We ran DFT-r2SCAN on tetragonal VFe2Ni5 in I4/mmm (remark: doubtful) and found that its formation energy from the elements is -0.1 eV per atom.

We ran vdW-DF2 on hexagonal VSn2 in P6422 (remark: doubtful: it includes the strain energy of another functional's geometry) and found that its formation energy from the elements is 0.6 eV per atom.

We ran vdW-DF-C09 on tetragonal FeMoO4Cl in P4/nmm (remark: doubtful: it includes the strain energy of another functional's geometry) and found that its formation energy from the elements is -1.7 eV per atom.

When monoclinic SrGaTaS5 in C2/c is calculated with DFT-PBEsol, the formation energy from the elements is -1.1 eV per atom.

We ran DFT-r2SCAN on rhombohedral Ga5In2P4Sb3 in R3m and found that its formation energy from the elements is -0.2 eV per atom.

We ran MACE-MPA-0 (machine-learned potential) on Sr3Al3Ge2NbO14 in P321 and found that its formation energy from the elements is -2.9 eV per atom.

We ran DFT-r2SCAN on orthorhombic SrGaBO4 in Pnma and found that its formation energy from the elements is -2.7 eV per atom.

When monoclinic ordered Sn2Se2.5S0.5 in C2/m is calculated with DFT-r2SCAN, the formation energy from the elements is -0.4 eV per atom.

We ran r2SCAN+rVV10 on MnCrF6 in R-3 and found that its formation energy from the elements is -3.0 eV per atom.

We ran PET-MAD-S 1.6 (machine-learned potential) on rhombohedral Pd3In4 in R-3m and found that its formation energy from the elements is -0.5 eV per atom.

We ran DFT-PBEsol on tetragonal HfVCoSi2 in I-4m2 and found that its formation energy from the elements is 0.0 eV per atom.

When trigonal MoReS4 in P-3m1 is calculated with rev-vdW-DF2, the formation energy from the elements is -0.7 eV per atom.

When tetragonal Ba2CaMoO6 in I4/m is calculated with DFT-PBEsol, the formation energy from the elements is -2.8 eV per atom.

We ran PET-OMat-S (machine-learned potential) on Hf2P3 in Cmcm and found that its formation energy from the elements is -0.8 eV per atom.

We ran DFT-PBEsol on NaSnF2I in P21/m and found that its formation energy from the elements is -2.0 eV per atom.

When Al2BN2Sb in P3m1 is calculated with DFT-r2SCAN, the formation energy from the elements is -0.6 eV per atom.

When cubic CaLaAuZn in F-43m is calculated with DFT-PBEsol, the formation energy from the elements is -0.5 eV per atom.

We ran PET-OMat-S (machine-learned potential) on monoclinic InAl2BN4 in P2/m and found that its formation energy from the elements is -0.1 eV per atom.

We ran vdW-DF2 on Zr2PtCo3Si4 in P-4m2 and found that its formation energy from the elements is -0.6 eV per atom.

We ran GAM on CoBiO in R-3m (remark: doubtful: it includes the strain energy of another functional's geometry) and found that its formation energy from the elements is -0.2 eV per atom.

We ran DFT-PBEsol on hexagonal TiPdS2 in P-6m2 and found that its formation energy from the elements is -1.0 eV per atom.

When trigonal WHfS2Te2 in P-3m1 is calculated with rev-vdW-DF2, the formation energy from the elements is -0.6 eV per atom.

We ran DFT-r2SCAN on CoNi3Cu4 in R3m and found that its formation energy from the elements is 0.1 eV per atom.

We ran DFT-HSE06 on monoclinic La4TaAs2Te in P2/m (remark: doubtful: the run may have ended in a false, metastable or unconverged electronic or spin state) and found that its formation energy from the elements is -0.8 eV per atom.

When Co2ZnSn4 in R-3m is calculated with LAK (remark: doubtful: it includes the strain energy of another functional's geometry), the formation energy from the elements is 0.2 eV per atom.

We ran SG4 on monoclinic Cu8In2Sb in C2/m (remark: doubtful: it includes the strain energy of another functional's geometry) and found that its formation energy from the elements is 0.1 eV per atom.

When rhombohedral K3TaSeTe3 in R3m is calculated with DFT-PBEsol, the formation energy from the elements is -0.8 eV per atom.

When rhombohedral Sc4Ag2MgAl in R-3m is calculated with BLYP (remark: doubtful: it includes the strain energy of another functional's geometry), the formation energy from the elements is -0.3 eV per atom.

When SrNbB4 in P6/mmm is calculated with RPA@r2SCAN (remark: doubtful: it includes the strain energy of another functional's geometry), the formation energy from the elements is -0.4 eV per atom.

When rhombohedral Ge6PbSe8 in R-3 is calculated with optB88-vdW (remark: doubtful: it includes the strain energy of another functional's geometry), the formation energy from the elements is -0.2 eV per atom.

When trigonal NbSn3Se7Te in P3m1 is calculated with OFR2 (remark: doubtful: it includes the strain energy of another functional's geometry), the formation energy from the elements is -0.3 eV per atom.

We ran DFT-PBEsol on W3CrMn8 in P3m1 and found that its formation energy from the elements is -0.1 eV per atom.